atomic C adsorbed on Ir(111) precovered with 3.9 N per nm² (1.03 nm² cell) was studied in rev-vdW-DF2 (remark: this method missed its lab check on clean surfaces), where its formation energy (against CH4(g) and H2(g)) equals 2.02 eV and its change in adsorption energy from the clean surface (positive if weaker) equals 0.64 eV.
Within optB88-vdW//rev-vdW-DF2, atomic H adsorbed on Al/Co-terminated CoAl(110) precovered with 6.6 H per nm² (0.91 nm² cell) (remark: the same calculation in rev-vdW-DF2 missed its lab check on clean surfaces) is found to have a formation energy (against H2(g)) of -0.53 eV and a change in adsorption energy from the clean surface (positive if weaker) of 0.15 eV.